First-principles data

Within r²SCAN, a Zn atom (neighbours O at 1.87, 1.87 and 1.93 Å; nearest metal In at 3.04 Å; 2.4 Å from the defect) at an O vacancy (charge +2; the missing O was bonded to 2 In and 2 Zn; nearest metals Zn at 2.4 Å, In at 2.5 Å, Zn at 2.7 Å, In at 2.8 Å and Zn at 2.9 Å) in amorphous InZnO_x (In/Zn = 1/1) (remark: such values missed their lab check; a learned potential made the glass) is found to have a ⁶⁷Zn quadrupole coupling constant (C_Q) of 55.0 MHz and an electric-field-gradient (EFG) asymmetry η of 0.22.

Within GGA-PBEsol, Mn diffusion along the Σ13 (510)[001] symmetric tilt grain boundary in fcc Cu (remark: the same calculation in r2SCAN missed its lab check) is found to have an energy of substitutional Mn relative to the lowest-energy Mn configuration there of 0.00 eV, an E(Mn_Cu + V_Cu pair) − E(most stable Mn state there) of 0.33 eV and a ΔE<sub>int</sub> for Mn (interstitial or interstitialcy, relative to the most stable Mn state there) of 0.36 eV.

Within PBEsol on r²SCAN+rVV10 geometries, a (001)-oriented polar orthorhombic Hf<sub>0.5</sub>Zr<sub>0.5</sub>O<sub>2</sub> film (space group Pca2_1) between two short-circuited RhAl(110) electrodes (idealized single-domain stack with sharp interfaces, ordered alloy film of 8 cation planes, its in-plane lattice imposed on RhAl (CsCl prototype), polarization taken as the change from cubic fluorite) (remark: the same calculation in r2SCAN+rVV10 missed its lab check; includes any change in the interface's bonding) is found to have a Φ<sub>n</sub>(P away from electrode) − Φ<sub>n</sub>(P toward electrode) of -0.66 eV.

Within transition-state theory on RPBE with r²SCAN+rVV10's prefactor, a single Ir adatom at a densely packed step edge of W(110) (remark: the same calculation in r2SCAN+rVV10 missed its lab check on barriers) is found to have a hopping rate per path along the step edge, at its foot, at 25 °C of 34 s⁻¹ and a hopping rate per path along the step edge, at its foot, at 100 °C of 5000 s⁻¹.

Within r²SCAN ΔSCF on r²SCAN+rVV10 geometries, a C atom (in C9H21O3Ti; bonded to H, O and 2 C; one of 3 alike) of the adsorbed product of the step N-H* + Ti(OiPr)4 → N-Ti(OiPr)3* + iPrOH on (111)-oriented TiN with one NH on every N site of the next growth layer (surface concentration Γ = 1.08 nm⁻²) (remark: its lab check passed, but had no case like this; an idealized termination; the product may have lower forms; the hole is probably overscreened in this small cell) is found to have a C 1s core-level binding energy relative to E<sub>F</sub> (calibrated against one experimental peak) of 287.90 eV.

Within DD-PBE0 on HSE06 geometries, substitutional N on the As site next to substitutional S on the As site (NAs–SAs) in GaAs (charge 0, spin 1/2, about Cs symmetry, nucleus: Ga with 1 N at 2.05 Å and 3 As at 2.48 to 2.51 Å, 3.38 Å from the atom with the most spin) (remark: this charge is never the stable one; probably depends on the cell's size) is found to have a N↑ − N↓ in the atom's Voronoi cell of 0.038 electrons.

Within ωB97M-V//ωB97X-D3(BJ) (ωB97X-V for some structures), the post-reaction complex of the ligand exchange WH<sub>3</sub>(O)Cl + SiH<sub>4</sub> → WH<sub>4</sub>(O) + SiH<sub>3</sub>Cl in the gas phase (multiplicity = 1) (remark: not checked against measurements) is found to have an enthalpy minus the summed enthalpies of the isolated reactants, all at 298 K of 13.9 kJ mol⁻¹.

The etch step *Zr + *OH + HBr(g) → *Zr-Br + H2O(g) (HBr turning OH into H2O; once the site has reacted with 1 HBr) on monoclinic ZrO<sub>2</sub> (001) surface without adsorbates (lateral cell size: 1.07 nm²) was studied in HSE06-D3(BJ)//r²SCAN+rVV10 (remark: not checked against measurements; a lower path may exist; the barrier may be largely the molecule's release from another site; the path doesn't form the gaseous product; the surface is metastable, as it has a lower form), where its E<sub>act</sub> (adsorbed reactants → TS) equals 0.72 eV and its transition state energy E<sub>TS</sub> referenced to the free reactants equals 0.17 eV.

Within r²SCAN+rVV10, Zr(NMe2)4 adsorbed on clean Ti(0001) (molecular adsorbate, areal density 0.84 nm⁻²) (remark: may include a change of the slab's magnetic state; the slab's magnetism is unchecked; the slab's magnetism is probably much exaggerated; at best metastable, as a reacted form is lower in r2SCAN+rVV10) is found to have a surface distortion energy of 1.46 eV, a ΔE<sub>def</sub> of the adsorbate of 2.53 eV, an interaction energy (E<sub>int</sub>) of the distorted fragments, adsorbate and surface of -7.37 eV and a non-local van der Waals contribution to the adsorption energy of -1.04 eV.

the protonolysis reaction AlCl3 + CH3C(O)OH → Al(CH3C(O)O)Cl2 + HCl in the gas phase was studied in CCSD(T)//ωB97X-D3(BJ) (remark: the same calculation in ωB97M-V missed its lab check on activation energies), where its ΔH‡ (298 K, singlet path, vs. separated reactants) equals -34.2 kJ mol⁻¹.

MgZnO2 (Pmc21) with Mo on 3.12% of the Zn sites (6.6×10²⁰ cm⁻³) (ordered alloy, periodic array of neutral dopants, at the undoped r2SCAN lattice, site symmetry 1, no spin-orbit coupling) was studied in LAK on r²SCAN geometries (remark: not checked against measurements; another form is close in energy, and other methods may prefer it), where its E<sub>F</sub> relative to the CB edge (undoped host, rigid bands, equal number of added electrons) equals 0.740 eV and its rigid-band density of states at the Fermi level of the undoped host at the same electron concentration equals 1.6e+21 per eV per cm³.

gaseous MoH3 (name: molybdenum trihydride) was studied in binary-encounter-Bethe (BEB) theory on G0W0 levels//ωB97X-D3(BJ) (remark: not checked against measurements), where its maximum total electron-impact ionization cross section equals 7.77 Å² and its electron energy E<sub>max</sub> at peak ionization cross section equals 62 eV.

Within ωB97X-D3(BJ), gaseous BCl2(hmds)⁺ (doublet, cation of: (bis(trimethylsilyl)amino)dichloroborane) is found to have a Hirshfeld charge of the boron atom of 0.20 e, a Hirshfeld charge q(Cl) per atom of 0.04 e, a Hirshfeld charge on the bis(trimethylsilyl)amido ligand of 0.72 e, a Hirshfeld ρ<sub>s</sub>(B) of 0.03, an integrated spin density on each Cl atom (Hirshfeld partitioning) of 0.05 and a Hirshfeld spin population on the bis(trimethylsilyl)amido ligand of 0.88.

Within ωB97M-V/C-PCM//B3LYP-D4, the aqueous reaction HBr + AlCl2(NH2)(H2O) → NH3 + AlBrCl2(H2O) (undissociated molecules at 1 mol/L in pure water, no explicit solvent) (remark: checked against only a few measurements) is found to have a free-energy change ΔG from reactants to products at 25 °C of 16.2 kJ mol⁻¹.

An O atom (bonded to 2 In and 1 Ga; 3.57 Å from the defect) at an O vacancy holding one H (charge -1; as H on metal; the missing O was bonded to 2 In, 1 Ga and 1 Zn; nearest metals In at 1.7 Å, Ga at 1.8 Å, Zn at 2.3 Å, In at 2.5 Å and Zn at 3.8 Å) in a-InGaZnO (In:Ga:Zn = 4:1:1) was studied in r²SCAN (remark: such values missed their lab check; a learned potential made the glass; metals trap two of the electrons, and in HSE06 such forms are almost never as stable as charge +1), where its nuclear quadrupole coupling constant C_Q of ¹⁷O equals 4.73 MHz and its electric-field-gradient (EFG) asymmetry η equals 0.64.

Au_5 on clean RuAl(110) (lowest-energy geometry found, no chemical reaction with the support) was studied in RPBE (remark: the same calculation in r2SCAN+rVV10 missed its lab check), where its binding energy per atom relative to isolated adatoms (positive = bound) equals 0.07 eV, its energy per atom relative to the bulk metal equals -0.29 eV, its per-atom atomization energy of the supported cluster, to free atoms and the bare surface equals 2.75 eV and its ΔE of fission into supported clusters of size 3 and 2 equals 0.08 eV.

Within DD-PBE0, F on O's site in amorphous Ga-Zn oxide (Ga:Zn = 1:1) (at an O site originally bonded to Ga at 1.92 Å, Ga at 1.96 Å, Zn at 2.00 Å, Zn at 2.21 Å) (remark: a learned potential made the glass; not checked against measurements; one site in one model) is found to have a Fermi level, counted upwards from the conduction band minimum, at which the ion takes two electrons and parts into a neutral O vacancy and a distant ion (charge +1) of -0.13 eV.

Within HSE, a three-N-backbonded Ga dangling bond plus OH near the interface between Si<sub>3</sub>N<sub>4</sub> and the polar faces of Al<sub>0.25</sub>Ga<sub>0.75</sub>N (0.6 Å into Al<sub>0.25</sub>Ga<sub>0.75</sub>N from its metal-face (0001) plane, which forms interface 1 with Si<sub>3</sub>N<sub>4</sub>) (remark: one site in one model; the site was built around H, so may be tight; a lower structure may be missing; the passivant also bonds to other atoms; its depth differs with its charge; not checked against measurements) is found to have an E<sub>bind</sub> (>0 = bound) relative to free OH•, charge 0 before and after of 5.37 eV and an OH-radical binding energy, positive if bound, Fermi level at the gap center of Al<sub>0.25</sub>Ga<sub>0.75</sub>N of 4.34 eV.

The reaction Zn-O + H2 → Zn-H + H-O of one molecule with one Zn-O bond in non-crystalline InGaZnO<sub>4</sub> (at one 2.06 Å bond picked as typical, with the attacked Zn bonded to 5 O, and the leaving O to 2 Zn and 2 In at angles of 84°, 115° and 138° to the bond, at the transition state) was studied in r²SCAN+rVV10 (remark: a learned potential made the glass; reducing the cations instead may be far more favourable), where its wavenumber of the imaginary mode with the remaining glass immobilised equals 610 1/cm, its distance of the departing oxygen atom from the attacked zinc atom equals 2.58 Å, its distance between the attacked Zn and the attacking H of the molecule equals 2.16 Å, its attacking hydrogen–transferred hydrogen separation equals 0.91 Å and its O(leaving)–H(transferred) distance equals 1.28 Å.

Within HSE, substitutional Ti on the La site (TiLa) in hexagonal La<sub>2</sub>O<sub>3</sub> (charge +2, spin 1/2, about Cs symmetry, nucleus: La with 7 O at 2.31 to 2.69 Å, 2.67 Å from the atom with the most spin) is found to have a N↑ − N↓ in the atom's Voronoi cell of 0.012 electrons, a spin-up minus spin-down s occupation in the atom's PAW sphere of 0.001 electrons, an integrated p spin density inside the atomic PAW sphere of 0.010 electrons, an integrated d spin density inside the atomic PAW sphere of -0.002 electrons and a f-electron spin density integrated over the atomic PAW sphere of 0.003 electrons.

Within TASK on r²SCAN geometries, Sn-doped α-Ga<sub>2</sub>O<sub>3</sub> (R-3c) with 3.12% of the Ga sites substituted (1.3×10²¹ cm⁻³) (periodic neutral impurities, r2SCAN lattice of the undoped host, spin-orbit coupling neglected) (remark: not checked against measurements) is found to have a VBM energy of the doped crystal relative to the pristine VBM, after alignment at the host cores of -0.053 eV, a retained spectral weight at the valence band maximum (VBM) of 98 %, an atom-projected weight of Sn at the valence band edge E<sub>V</sub> of 0.1 %, a ΔE<sub>C</sub> on doping (host-core aligned) of -0.165 eV, a spectral weight retained by the conduction band edge of 98 % and a fraction of the conduction band edge state on tin of 4.7 %.

Within PBEsol with a finer k-mesh on r²SCAN+rVV10 geometries, a shorted capacitor of polar (Pca21) HfO2 (001) between Ti-ended TiB2(0001) electrodes (8 cation planes thick, AlB2-type TiB2 strained to fit the film, abrupt single-domain model, polarization counted from cubic fluorite) (remark: the same calculation in r2SCAN+rVV10 missed its lab check; includes any change in the interface's bonding) is found to have a Φ<sub>n</sub>(P away from electrode) − Φ<sub>n</sub>(P toward electrode) of 0.33 eV.

Within transition-state theory on rev-vdW-DF2//r²SCAN+rVV10, the reaction SiH(NMe2)3 → SiH(NMe2)2* + NMe2* (dissociative adsorption) on wurtzite-structured ZnO(10-10) with no adsorbates (1.34 nm² simulation cell) (remark: r2SCAN+rVV10 missed its lab check on barriers; a lower path may exist; crowded by its periodic images; the saddle may be that of another motion) is found to have a log10 k<sub>ads</sub>→TS (k in s⁻¹) at 100 °C of 8.8, a log10 k<sub>ads</sub>→TS (k in s⁻¹) at 200 °C of 9.7, a log10 k<sub>ads</sub>→TS (k in s⁻¹) at 300 °C of 10.2 and a log10 k<sub>ads</sub>→TS (k in s⁻¹) at 400 °C of 10.7.

Within LC-ωPBE-D3(BJ)/SMD//B3LYP-D4, the aqueous cleavage of the Si-N bond of Si(OH)3-NHSi(CH3)3 (a cluster model of SiCN) by HF with H3O⁺ (3 further explicit waters, etchant at 1 mol/L, its parts already together, associative path) (remark: this method missed its lab check) is found to have a ΔG<sub>RC</sub> relative to isolated reactants (T = 25 °C) of -8.7 kJ mol⁻¹, a relative Gibbs energy of TS1 (Si-F formation, 25 °C, separated reactants taken as zero) of 10.5 kJ mol⁻¹, a G<sub>rel</sub> of the intermediate (adduct, 25 °C, separated reactants as reference) of -39.5 kJ mol⁻¹, a relative free energy of TS2 at 25 °C (Si-N cleavage, separated reactants taken as zero) of 0.8 kJ mol⁻¹ and a Gibbs free energy of the product complex relative to the separated reactants at 25 °C of -86.5 kJ mol⁻¹.

Within ωB97M-V//r²SCAN+rVV10, the reaction Al(PEt3)2* + 3 F* → Al vacancy + AlF3(PEt3)2(g) at a top Al atom (originally bonded to 3 O and 3 F) on F-terminated α-Al<sub>2</sub>O<sub>3</sub>(0001) (15.3 F/nm²) (in-plane supercell area: 1.37 nm2) (remark: not checked against measurements; a state may be metastable) is found to have an energy to desorb the etch product of 2.96 eV.

a near-interface Ga-O bond in amorphous SiO<sub>2</sub>/β-Ga<sub>2</sub>O<sub>3</sub>(-201) (0.0 Å into the β-Ga2O3 from interface 1, total charge 0, reaction: Ga-O + NH3 → Ga-NH2 + H-O) was studied in HISS (remark: one path at one site in one model; an end point may not be fully relaxed; the path dips below its start; not checked against measurements), where its initial-state energy on the reaction path, measured from the bare neutral site and isolated NH<sub>3</sub> equals 0.18 eV.

Within r²SCAN, Ge diffusion by exchange with a vacancy in HfN in Fm-3m (substitutional on the N site, paired with V_N) (remark: this method missed its lab check) is found to have a Q at fixed vacancy concentration of 3.38 eV.

Substitutional Sc on the Cd site (ScCd) in zinc-blende CdS was studied in DD-RSH-CAM, where its d<sub>NN</sub>(Sc–S) at q = +1 equals 2.45 Å and its off-centre displacement of the Sc atom at charge +1 equals 0.03 Å.

An O atom (of a hydroxyl; neighbours In at 2.23 Å (which has 6 O), In at 2.26 Å (5 O); H at 0.971 Å; 0.97 Å from the defect) at interstitial H (charge +1; as a hydroxyl; nearest metals In at 2.6 Å, In at 2.6 Å, In at 2.8 Å, Ga at 2.8 Å and Ga at 3.0 Å) in amorphous InGaO_x (In/Ga = 2/1) was studied in r²SCAN ΔSCF (remark: a learned potential made the glass; without the cell's charged background, about 0.2 eV higher per unit of positive charge), where its O 1s chemical shift in binding energy, referenced to the average of all O sites in the defect-free film equals 1.23 eV.

Within HSE06-D3(BJ)//r²SCAN+rVV10, the ligand transfer F* + B(OCH3)3 → OCH3* + BF(OCH3)2, which hands OCH3 to a top Hf atom (originally bonded to 5 F and 3 O) on fluorinated m-HfO<sub>2</sub>(-111) with 18.3 F/nm² (in-plane supercell area: 1.31 nm2) (remark: r2SCAN+rVV10 missed its lab check on barriers; a higher saddle may lie on the way; other bonds change too; the barrier may be largely the molecule's release from another site; the starting site has a lower form; the surface is metastable, as it has a lower form) is found to have a transition-state energy relative to the adsorbed products of 0.48 eV.

An O atom (bonded to 4 In at 2.12 to 2.28 Å) in a-InGaZnO (In:Ga:Zn = 5:1:3) (pristine structure from quench run 6) was studied in r²SCAN with semicore states (remark: such values missed their lab check; a learned potential made the glass), where its nuclear quadrupole coupling constant C_Q of ¹⁷O equals 1.99 MHz.

H in an interstitial position (H<sub>i</sub>) in β-SiC (total spin moment of 1 μB in the 0 charge state and 0 μB in the -1 charge state, with a metastable structure in the 0 charge state) was studied in DD-r²SCAN (remark: one charge is never the lowest (negative U)), where its generalized coordinate change ΔQ, charge states 0/-1 equals 0.95 amu^½ Å and its max. atomic displacement, 0/-1 equals 0.08 Å.